First-principles data

According to PET-OMat-S (machine-learned potential), the (11-20) surface of MnBi in P63/mmc (4.2 Å film) has an E_surf of 0.58 J/m². Experiment gives Cu (Fm-3m) a mean surface energy of 1.72 J/m² (at melting point). According to PBEsol+D3(BJ), the fcc Cu(110) surface (8.9 Å thin film) (remark: doubtful: it includes the strain energy of another functional's geometry) has an E_surf of 2.86 J/m². According to LDA, the (110) surface of LiPd2Cu in Fm-3m (8.5 Å film) (remark: doubtful: it includes the strain energy of another functional's geometry) has an E_surf of 1.55 J/m². According to PBE, the L12 MnNi₃(111) surface in Pm-3m, #221 (8.2 Å thin film) has an E_surf of 1.99 J/m².